First-principles data

Calculations on monoclinic ordered PbZn0.5Hg0.5Te2 (No. 10) with PBEsol yield a DOS within ~0.4 eV of E_F of 0.304 states/eV per atom.

Calculations on Sr2InSn (P21/m) with HSE06 yield a DOS within ~0.4 eV of E_F of 0.424 states/eV per atom.

Calculations on orthorhombic Al23Cu12GaIr12 (No. 35) with HISS yield a DOS within ~0.4 eV of E_F of 0.058 states/eV per atom.

With PBEsol, we obtain for a neutral native Zr interstitial (Zr_i) in cubic InZr7 (No. 225) (32-atom cell) a DOS within ~0.4 eV of E_F of 1.237 states/eV per atom.

Calculations on a neutral Cu vacancy (VCu) (next to 4 Ag and 8 Cu) in tetragonal AgCu3 (No. 123) (32-atom cell) with PBEsol yield a DOS within ~0.4 eV of E_F of 0.295 states/eV per atom.

Calculations on a neutral N interstitial (N_i) in cubic O12Sr3Ta4 (No. 204) (38-atom cell) with SCAN+rVV10 yield a DOS within ~0.4 eV of E_F of 0.089 states/eV per atom.

With HISS, we obtain for monoclinic GaIn2Sb3 (No. 12) (remark: doubtful: it relaxed to a cell whose proportions differ from the given one's by over 8%) a DOS within ~0.4 eV of E_F of 0.276 states/eV per atom.

With HSE06, we obtain for ZrNb2N (P4/nmm) a DOS within ~0.4 eV of E_F of 0.549 states/eV per atom.